When an O atom (neighbours Ga at 1.84 Å (which has 5 O), Ga at 1.87 Å (5 O), In at 2.09 Å (4 O)) in a-InGaZnO4 at a low density of 4.75 g/cm³ (melt-quench model no. 7, without defects) is calculated with LAK ΔSCF on r2SCAN geometries (remark: not checked against measurements; a learned potential made the glass), the O 1s binding energy relative to the average for oxygen in the defect-free film is 0.19 eV.